| Compound | Space group | Theory | Remark | Result |
|---|---|---|---|---|
| NiCo2Si2 | Pmma | PBEsol | - | density of electronic states g(E) within roughly 0.2 eV on either side of the Fermi level 0.616 states/eV per atom |
| SrNiSO6 | P312 | MACE-MPA-0+D3(BJ) (machine-learned potential) | without LO-TO splitting | highest phonon wavenumber at q = 0 (without LO–TO splitting) 719 1/cm |